Computed values

Crystal	Space group	Case	Theory	Result
Ba3Ca2Si2N6	C2/c	N on Si's site	r²SCAN with HSE06 band edges	N_unpaired (q = +1) 0.00; N_unpaired (q = -1) 0.00; N_unpaired (q = -2) 1
GeTa2O6	Cc, monoclinic	V_{Ge} center	r²SCAN with HSE06 band edges	N_unpaired (q = +2) 0.00; N_unpaired (q = -1) 1; N_unpaired (q = -2) 0.00
2H-tungsten diselenide	-	N_{Se} center	r²SCAN+rVV10 with HSE06 band edges	N_unpaired (q = 0) 1; N_unpaired (q = -1) 0.00
h-yttrium indium oxide	-	V_{Y} center, site 4b at 1/3 2/3 0.04	r²SCAN with HSE06 band edges	N_unpaired (q = -2) 1; N_unpaired (q = -3) 0.00